First-principles data

Calculations on an unsupported (111) nanosheet comprising 5 cationic layers of orthorhombic Pca21-HfO2 (c as the polar axis, negative surface decorated with H⁺ and positive surface with OH⁻, 1 of each per 1×2 cell of area 90 Å²) with r2SCAN+rVV10 (remark: not checked against measurements; includes the effect of the field from its faces' net charge) yield an excess stress per surface in the direction of the 7.11 Å cell edge (positive values tensile) of 4.48 N/m, an excess stress per surface transverse to the 7.11 Å cell edge (positive values tensile) of 3.34 N/m and an excess shear stress per face along the 7.11 Å cell edge (absolute value) of 0.09 N/m.